Computed values

r2SCAN+rVV10 gives a single O adatom on Ta(110) a distance to the nearest Ta atom (at the easiest hop's saddle) of 1.94 Å, a height above the clean surface's outermost atom (at the easiest hop's saddle) of 1.29 Å, a Bader charge (at the easiest hop's saddle) of -1.21 e and a magnitude of its Hirshfeld spin moment (at the easiest hop's saddle) of 0.00 μB.